DFT results

Q: What does r²SCAN ΔSCF on r²SCAN+rVV10 geometries give for a surface Hf atom (bonded to 6 O, and to C of the adsorbate; 1.3 Å below the adsorbate-free surface's top heavy atom) beside intact adsorbed hexafluorobutadiene on HfO2(-111) (monoclinic, clean surface) (surface concentration Γ = 0.76 nm⁻²) (remark: its lab check passed, but had no case like this; its calibration, in a metal, may not carry over; at best metastable, as a reacted form is lower; less sure for a transition metal in a compound)?
A: The Hf 4f7/2 BE (vs. E_vac of the adsorbate-free surface, one-point calibration to experiment) is 21.24 eV.

Q: What does r²SCAN+rVV10 give for the band of the Si-O stretch of O bonded to Hf and Si (mixed with the Hf-O stretch of O bonded to Hf and Si; one mode per cell) at the reacting site after the step O-H* + Hf(MeCp)2Me(OMe) → O-Hf(MeCp)Me(OMe)* + MeCpH on α-cristobalite SiO2(101) surface with 4.9 single silanol groups per nm² (supercell cross-section 1.6 nm²) (remark: the product may have lower forms)?
A: The average length of the stretching bonds is 1.598 Å, the bond-projected interatomic force constant in Cartesian coordinates is 27.6 eV/Å² and the fraction of the band's vibrational character from the assigned motion is 69 %.